First-principles data

r2SCAN+rVV10 gives Rb<sub>2</sub>CrU<sub>2</sub>S<sub>6</sub> (space group C2/m) a magnetisation μ<sub>0M</sub> of 0.30 T and a degree of spin polarisation at the Fermi energy of 100 %.
r2SCAN+rVV10 predicts that CaZn<sub>2</sub>(BO<sub>3</sub>)<sub>2</sub> (space group P-3) has a Zn 3d electron count per atom (filled states) of 9.9, a barycentre of the filled part of the Zn 3d band referenced to the valence band edge E<sub>v</sub> of -4.57 eV, a B 2p electron count per atom (filled states) of 1.1, a barycentre of the filled part of the B 2p band referenced to the valence band edge E<sub>v</sub> of -4.39 eV, an O 2p electron count per atom (filled states) of 5.1 and a barycentre of the filled part of the O 2p band referenced to the valence band edge E<sub>v</sub> of -2.64 eV.
HSE06 predicts that P<sub>2</sub>N<sub>7</sub>H<sub>12</sub>Cl (space group P-1) has a calculated direct band gap of 6.36 eV and a calculated fundamental gap including spin–orbit effects of 6.36 eV.
r2SCAN shifted to the HSE06 gap gives TbTaO4 (space group C2/c) a long-wavelength index of refraction of 2.04, an electronic dielectric constant of 4.16, an index of refraction at 589 nm of 2.07, a birefringence Δn at long wavelengths of 0.088, a birefringence at a wavelength of 589 nm of 0.096 and an Abbe coefficient of 44.